| formula | space group | system | method | largest shift of a host atom [Å] |
|---|---|---|---|---|
| ordered Sn₀.₁₂₅Ge₀.₈₇₅ | P-43m, cubic | neutral Oᵢ defect, 32 atoms per supercell | PBE | 0.468 |
| AlBNAs | Cm | neutral H interstitial, under -1.5% of biaxial strain in the (10-10) plane (on the ordered crystal's own axes), 36-atom cell | PBEsol | 0.144 |
| MoSi2-type Hf2Cu | I4/mmm | neutral H interstitial, under -0.8% of biaxial strain in the (001) plane, 27-atom cell | PBEsol | 0.128 |
| ordered W₀.₂₅Mo₀.₇₅N | P-3m1, trigonal | neutral Nᵢ defect, 32 atoms per supercell | r2SCAN | 0.519 |
| Mg2SnSiO6 | R3 | neutral O interstitial, 40-atom cell | PBEsol | 0.696 |
| Pb2SnO3 | P21/m | neutral Li interstitial, 24-atom cell | rev-vdW-DF2 | 0.432 |
| ZrCuSi₂ | P4/nmm, tetragonal | neutral Zrᵢ defect, 32 atoms per supercell | PBEsol | 2.069 |
| shandite-type Ni₃In₂S₂ | - | neutral Nᵢ defect, 28 atoms per supercell | PBE | 0.388 |
| ordered Sn₀.₁₂₅Si₀.₈₇₅C | Pm, monoclinic | neutral Cᵢ defect, 32 atoms per supercell | PBE | 0.607 |
| Na₄BaS₂Br₂ | P4/mmm, tetragonal | neutral Oᵢ defect, 36 atoms per supercell | PBEsol | 0.413 |
| MgH₂MoO₅ | P-1, triclinic | neutral Vac_O defect (site 2 of 5), 36 atoms per supercell | PBEsol | 0.599 |
| InS | R3m, rhombohedral | neutral Fᵢ defect, 28 atoms per supercell | PBE+D3(BJ) | 0.041 |
| HfZrSe2Te2 | Pm | neutral Se interstitial, 24-atom cell | PBE+D3(BJ) | 0.464 |
| GeSiO4 | Cmmm | neutral H interstitial, 24-atom cell | PBE | 0.193 |
| cubic GaAs | - | neutral Asᵢ defect, 32 atoms per supercell | PBEsol | 1.326 |
| Be | P6₃/mmc, hexagonal | neutral Cᵢ defect, 36 atoms per supercell | PBE | 0.093 |
| AgPS3 | C2/m | neutral P interstitial, 30-atom cell | PBEsol | 1.409 |
| rhodochrosite (MnCO₃) | - | neutral Fᵢ defect, 40 atoms per supercell | r2SCAN | 1.352 |
| Zr2Fe | I4/mcm | neutral Zr interstitial, 24-atom cell | r2SCAN | 0.390 |
| MoAlB MAB phase | - | neutral Mo_Al defect, 30 atoms per supercell | r2SCAN | 0.059 |
| ordered W₀.₂₅Mo₀.₇₅S₂ | Pmm2, orthorhombic | neutral Moᵢ defect, 24 atoms per supercell | rev-vdW-DF2 | 0.957 |
| GeSi₂ | Cm, monoclinic | neutral Liᵢ defect, 36 atoms per supercell | PBE | 0.081 |
| BN | P-6m2, hexagonal | neutral Nᵢ defect, 48 atoms per supercell | rev-vdW-DF2 | 0.769 |
| HfZrO4 | Pc | neutral Cu interstitial, 24-atom cell | PBEsol | 0.256 |